Computed values

We ran MACE-MPA-0 (machine-learned potential) on Ba3ZrSn2O9 (No. 65) and found that its formation energy from the elements is -2.7 eV/atom.
When CdMgTe2 (No. 156) is calculated with PBE, the formation energy from the elements is -0.7 eV/atom.